Simulation summary

Formula & Space group & Theory & Result \\
\hline
Cd₄Bi₅ & R3̄m & r2SCAN & mass per unit volume 9.56 g cm⁻³; decomposition energy (negative if stable) 78 meV atom⁻¹; E_coh per atom 1.67 eV/atom; density of states at the Fermi level 0.43 per eV per atom \\
perovskite NdCuO₃ & Pnma & r2SCAN & mass per unit volume 7.53 g cm⁻³; decomposition energy (negative if stable) -7 meV atom⁻¹ \\
Li3YSb2 & P-3m1 & PBE & mass per unit volume 4.59 g cm⁻³; decomposition energy (negative if stable) -22 meV atom⁻¹; E_coh per atom 3.24 eV/atom; density of states at the Fermi level 0.05 per eV per atom \\
Cs₂MoTc₂As₃ & Amm2 & r2SCAN+rVV10 & mass per unit volume 6.02 g cm⁻³; E_coh per atom 4.28 eV/atom; density of states at the Fermi level 0.209 per eV per atom \\